DFT results

| compound | space group | system | method | remark | result | experimental value |
|---|---|---|---|---|---|---|
| SnGe11 | C222 | Ga_Sn, 1 in 4 | HSE | - | D(E) averaged from about 0.4 eV below to about 0.4 eV above EF 0.098 states/eV per atom | - |
| Ti3In2Se6 | C2/m | Pb substituting for Ti (site 2 of 2), 1 in 9 | GGA-PBEsol | - | lattice parameter along the a axis 6.324 Å; b 10.98 Å; c-axis length 7.753 Å; avg. dopant–NN distance (6 neighbors) 2.860 Å; relative change in mean atomic volume 3.329 % | - |
| hexagonal InGaO3 | P63/mmc | Hg substituting for In, 1 in 8 | HSE | - | computed largest gap near EF 1.743 eV; computed occupied-unoccupied gap 0.000 eV; net spin magnetization integrated over the cell 1 μ_B; maximum site-projected spin moment 0.151 μ_B | undoped InGaO3 (β-Ga2O3 type, C2/m): band gap = 3.3 eV (approximate) |
| In2AcRbBr6 | R3 | Zn_In (site 1 of 2), 1 in 6 | GGA-PBEsol | - | substitution energy 1.4 eV | - |
| Mn2LuGe2 | I4/mmm | (100) surface plane, 7.7 Å film | r²SCAN | doubtful | workfunction 4.4 eV | - |
| Al4Cu2Ni3Pt | P3m1 | Ga_Al (next to 3 Al, 2 Ni and 3 Pt), 1 in 16 | GGA-PBEsol | - | substitution energy 0.4 eV | - |
| Al2EuGe2 | P-3m1 | (11-20) surface plane, 4.2 Å film | r²SCAN | - | maximum site-projected spin moment 6.918 μ_B | - |
| TiCl2I | Cmcm | - | N12 | doubtful: the cell's symmetry or starting geometry may have kept it from a lower structure | D(E) averaged from about 0.4 eV below to about 0.4 eV above EF 1.148 states/eV per atom; spin polarization P close to the Fermi level 15.46 %; maximum site-projected spin moment 0.131 μ_B | - |
| Zn3AuIr2 | P4/mmm | Al_Zn (next to 4 Au, 4 Ir and 6 Zn), 1 in 12 | optB88-vdW | doubtful | D(E) averaged from about 0.4 eV below to about 0.4 eV above EF 0.277 states/eV per atom | - |
| TaSnO3 | C2 | (100) surface plane, 10.3 Å film | r²SCAN+D3(BJ)-ATM | - | electron affinity 4.7 eV | - |
| SnSSe | C2/c | free-standing 2D crystal, 2 layers | DFT-LDA | - | electron affinity 5.5 eV | - |
| Ga2AgSe4 | P-42m | Cu_Ag, 1 in 4 | r²SCAN | - | lattice parameter along the a axis 5.319 Å; c-axis length 6.159 Å; avg. dopant–NN distance (4 neighbors) 2.417 Å; relative change in mean atomic volume -2.299 % | - |